DFT results

Q: What does HSE06@PBE give for a sheet of SnGeSeTe (Pm) (3 layers) (remark: doubtful)?
A: The electron affinity is 3.20 eV.

Task: estimate the LDA result for bcc Fe(001) (Im-3m) (9.9-Å-thick slab).
Answer: net magnetic moment 2.42 μB per atom

Q: What does GGA-PBE give for AlB3N4 (P-43m)?
A: The formation energy is -0.96 eV per atom.

Q: What does MACE-MPA-0 (machine-learned potential) give for a bromine-on-selenium substitution (site 1 of 4) in HfZrSe4 (P-3m1) (1/24 substitution) (remark: doubtful: it includes the strain energy of another functional's geometry)?
A: The substitution energy is -0.43 eV.

Task: estimate the PET-MAD-S 1.6 (machine-learned potential) result for Ti2SiGe (C2/m).
Answer: volume 15.2 Å³ per atom

Task: estimate the HSE06@PBE result for the (001) surface plane of argutite (GeO2) (7.2-Å-thick slab).
Answer: theoretical band gap 2.23 eV
When bulk GeO2 (rutile, P42/mnm) is measured, the band gap is 4.68 eV.

Task: estimate the WC result for a thallium-on-magnesium substitution in K2MgZnF6 (Fm-3m) (14.3% Tl doping).
Answer: net spin moment of the cell 1 μB and largest spin moment on one atom 0.373 μB

Q: What does optB88-vdW give for a 2D form of NbS2Cl2 (C2/m) (layer count 2)?
A: The theoretical band gap is 1.38 eV.
In the lab, bulk NbS2Cl2 (C2/m) shows a band gap of 1.89 eV (single crystal, 298 K, indirect, optical absorption).

Task: estimate the GGA-PBEsol result for a neutral lithium interstitial in Ba2CaWO6 (I4/m) (relative to the pure elements, supercell of 30 atoms) (remark: doubtful: it includes the strain energy of another functional's geometry).
Answer: formation energy 1.40 eV

Q: What does HSE give for Al2PAs(11-20) (P3m1) (5.9-Å-thick slab)?
A: The theoretical smallest direct gap is 2.126 eV.

Task: estimate the SevenNet-0 (machine-learned potential) result for Zn2SSe (Pmc2_1).
Answer: volume 21.9 Å³ per atom

Q: What does PET-OMAD-S+D3(BJ) (machine-learned potential) give for a 2D form of tetradymite-type Sb2SeTe2 (number of layers: 1)?
A: The cleavage energy is 0.72 J/m².

Q: What does LDA give for 4H-SiC(10-10) (P6_3mc) (8.0-Å-thick slab passivated with hydrogen)?
A: The theoretical smallest direct gap is 2.790 eV.
Experiment gives bulk SiC (3C, F-43m) a smallest direct gap of 6.0 eV (298 K).

Q: What does HSE give for MgHgZnTe3(11-20) (P3m1) (11.2-Å-thick slab)?
A: The theoretical smallest direct gap is 2.015 eV.

Q: What does SevenNet-l3i5 (machine-learned potential) give for the (110) surface of L10 NiFe (P4/mmm) (5.2 Å film)?
A: The surface energy is 2.32 J/m².

Q: What does LDA give for LaPd2Sb2(100) (P4/nmm) (4.6-Å-thick slab)?
A: The surface energy is 0.87 J/m².

Task: estimate the r²SCAN result for SrPbRu2O6 (I-42m).
Answer: density of states within about 0.4 eV of the Fermi level 0.323 states/eV per atom, spin polarisation near the Fermi level -63.65 % and largest spin moment on one atom 1.093 μB

Q: What does GGA-PBEsol give for NbP(110) (I4_1md) (5.9-Å-thick slab)?
A: The mean distance to the nearest neighbour is 2.451 Å, the distance between the film's outermost nuclei is 4.766 Å and the shortest distance between two atoms is 2.362 Å.

Q: What does GGA-PBE give for Zr3NbC4(11-20) (R-3m) (6.6-Å-thick slab)?
A: The surface energy is 3.05 J/m².

Task: estimate the PBE+D3(BJ) result for neutral antisite selenium on the molybdenum sublattice in TaMoS2Se2 (P-6m2) (24-atom host supercell).
Answer: mean outward shift of the defect site's first shell of neighbours 0.110 Å and largest shift of a host atom 0.177 Å

Q: What does LAK give for neutral antisite silicon on the molybdenum sublattice in MoSi3C4 (P3m1) (relative to the pure elements, supercell of 32 atoms) (remark: doubtful: it includes the strain energy of another functional's geometry)?
A: The formation energy is -0.65 eV.

Q: What does HSE06@PBE give for the (10-10) surface of Ge3Si (P63mc) (13.9 Å film, hydrogen-capped)?
A: The theoretical smallest direct gap is 1.224 eV.

Q: What does r2SCAN+D3(BJ) give for a neutral vacant tantalum site (next to 3 S and 3 Se) in Ta2Mo2SSe7 (P3m1) (relative to the pure elements, supercell of 36 atoms)?
A: The formation energy is 4.26 eV.

Task: estimate the GGA-PBEsol result for rock-salt YN (Fm-3m) (remark: doubtful: the gap is so narrow that the bands may be crossed or inverted).
Answer: theoretical band gap 0.13 eV
In the lab, YN (Fm-3m) shows a band gap of 1.5 eV.

Task: estimate the LDA result for GdCl3 (P63/m).
Answer: net magnetic moment 1.75 μB per atom
When it is measured, the saturation moment per atom is 1.75 μB.

Task: estimate the GGA-PBEsol result for rh-In2O3(0001) (4.9-Å-thick slab).
Answer: electron affinity 4.57 eV
As measured, In2O3 (Ia-3) has an electron affinity of 4.3 eV.

Q: What does GGA-PBEsol give for the (100) surface of Hf3ZrTi2N6 (C2/m) (4.7 Å film)?
A: The work function is 3.44 eV.

Task: estimate the HSE06@PBE result for a 2D form of Bi2Te2Se (R-3m) (layer count 2).
Answer: electron affinity 4.44 eV

Q: What does GGA-PBE give for wurtzite InSb(10-10) (P6_3mc) (8.1-Å-thick slab)?
A: The ionization potential is 4.61 eV.
Experimentally, InSb (F-43m) has an ionisation energy of 4.77 eV.

Task: estimate the r²SCAN result for ScInN2 (P4/mmm).
Answer: theoretical band gap 1.09 eV

Q: What does GGA-PBE give for an arsenic-on-sulfur substitution in a sheet of SnS2 (1/24 substitution)?
A: The lattice constant a is 3.696 Å, the height between the outermost atoms is 3.248 Å, the mean distance from the doped site to its 3 nearest neighbours is 2.745 Å and the change in area per atom is 0.102 %.

Q: What does r2SCAN+D3(BJ) give for a phosphorus-on-sulfur substitution (site 5 of 5) in Sn4S5Se3 (P1) (1/10 substitution)?
A: The net spin moment of the cell is 1 μB and the largest spin moment on one atom is 0.317 μB.